Calculated properties

Calculations on Cd substituting for In in InOBr (Pmmn) (1 in 8) with r2SCAN+rVV10 yield a net spin moment of the cell of 0.986 μB and a largest spin moment on one atom of 0.132 μB. Calculations on BiSbSeTe2 (Pm) with MACE-MPA-0+D3(BJ) (machine-learned potential) (remark: without LO-TO splitting) yield a top optical phonon of 175 cm⁻¹.